* Ni5Pd4Fe2Mn (Pmm2), +2.4% (100) biaxial strain, out-of-plane dimension fixed: DFT (PBEsol) net moment 1.2 μB/atom
* NiCoFeMn (Pmm2), under biaxial strain of +1.6% in the (001) plane: r2SCAN+rVV10 net moment 2.1 μB/atom; vs lab value: unstrained NiCoFeMn (fcc, Fm-3m): saturation moment per atom 0.19 μB (as-cast, not at 0 K)
* Mn2LaSi2 (I4/mmm), under biaxial strain of +3% in the (001) plane: revPBE net moment 0.7 μB/atom; vs lab value: unstrained Mn2LaSi2 (ThCr2Si2 type, I4/mmm): saturation moment per atom 0.616 μB (powder, 4.2 K, at 20 kOe, Faraday method)
* CoSi2 (P6/mmm): WC net moment 0.0 μB/atom
* CoZnAgF6 (P-31c): PBE+U net moment 0.4 μB/atom
* FeMn2CSn (P4/mmm), +3% axial strain in the [100] direction: DFT (PBEsol) net moment 0.7 μB/atom
* VSnS4 (P3m1), -2.25% biaxial strain in the (0001) plane: DFT (PBEsol) net moment 0.2 μB/atom
* NbRuO4 (Cmmm), uniaxial strain ∥ [100]: +1.6%, transverse dimensions constant: HSEsol net moment 0.2 μB/atom
* CrCl3, freestanding sheet, +3% in-plane biaxial strain: DFT (PBEsol) net moment 0.8 μB/atom
* FeBi2ScO6 (R3), -1.5% axial strain in the [0001] direction: DFT (PBE) (remark: not the ground state) net moment 0.5 μB/atom
* EuIr4C4 (P42/nmc): PBE+U net moment 0.8 μB/atom
* NbCrS4 (Cmmm): DFT-LDA net moment 0.3 μB/atom
* Cu3Co2 (R-3m): DFT (PBE) net moment 0.6 μB/atom
* β-VLi3O4: r2SCAN meta-GGA net moment 0.0 μB/atom
* CoBr2 (P-3m1): rev-vdW-DF2 net moment 1.0 μB/atom
* isoferroplatinum (FePt3): DFT (PBE) (remark: not the ground state) net moment 1.0 μB/atom; vs lab value: FePt3 (disordered, Fm-3m): saturation moment per atom 1 μB (disordered by plastic deformation, 24.9 at.% Fe)
* ReMo2TiS8 (P-6m2): DFT-LDA net moment 0.0 μB/atom
* ordered V3As1.5P0.5 (Cmc2_1): DFT (PBE) net moment 0.0 μB/atom
* Ce3Ga (Pm-3m), on the lattice of Ce3Al: DFT-LDA net moment 0.0 μB/atom
* Bi4Cu7Mn (Amm2): SCAN net moment 0.3 μB/atom
* AgCo (P6_3/mmc), keeping the CoPd lattice: r2SCAN meta-GGA net moment 0.9 μB/atom
* Ni8FeMn7 (Fmmm): DFT (PBEsol) net moment 2.1 μB/atom
* V4CaSrO8 (Imm2): r2SCAN meta-GGA net moment 0.6 μB/atom
* NiMnPtCo (P4mm): DFT (PBE) net moment 1.3 μB/atom